When wakefieldite (VYO4) is calculated with HSE06, the theoretical minimum direct band gap is 4.49 eV. As measured, VYO4 (I41/amd) has a band gap of 3.8 eV.
We ran HSE06 on GaO2H in P21/c and found that its theoretical minimum direct band gap is 5.24 eV. In experiments on GaO2H (α, orthorhombic, Pnma), the optical gap is 5.27 eV (direct allowed, sol-gel film on quartz annealed at 300 C, UV-VIS absorption).
When PtK2H4 in P42/mnm is calculated with HSE06, the theoretical minimum direct band gap is 4.45 eV.
When Bi2YO4I in P4/mmm is calculated with HSE06, the theoretical minimum direct band gap is 2.81 eV.
When Ba3ZrO5 in P4/mmm is calculated with PBE, the theoretical minimum direct band gap is 2.84 eV.
When YCuTe2 in Pnma is calculated with HSE06, the theoretical minimum direct band gap is 1.21 eV.
When TiLa2CaO6 in R-3 is calculated with HSE06, the theoretical minimum direct band gap is 5.02 eV.
We ran HSE06 on ZnK3F5 in P4/mmm and found that its theoretical minimum direct band gap is 7.66 eV.
We ran r2SCAN+rVV10 on La3SbSe3 in Cc and found that its theoretical minimum direct band gap is 1.08 eV.
We ran HSE06 on Mg3BN3 in P63/mmc and found that its theoretical minimum direct band gap is 2.53 eV.
When Cs2SiS3 in C2/m is calculated with HSE06, the theoretical minimum direct band gap is 4.10 eV.
We ran HSE06 on chalcopyrite InLiTe2 and found that its theoretical minimum direct band gap is 2.31 eV. As measured, it has a band gap of 1.5 eV (tetragonal, direct).